Computed values

[r2SCAN] stannite-type SnFeCu2Se4 (remark: without LO-TO splitting): highest optical phonon frequency at Γ = 239 1/cm